First-principles data

r2SCAN gives Lu on Hf's site next to interstitial Cu in monoclinic HfO2 [P21/c] (in its lowest form at each charge) (remark: the supercell may bias an open shell's anisotropy; not checked against measurements) a lowest principal value of the elastic dipole tensor for q = +1, EF = E_VBM (positive = expansive) of 7.5 eV, an elastic dipole P_mid (intermediate eigenvalue, positive for outward expansion of the crystal), charge +1, EF = VBM of 13.5 eV and a largest principal value of the elastic dipole tensor in charge state +1 with the Fermi level at the VBM (positive for lattice expansion) of 20.2 eV.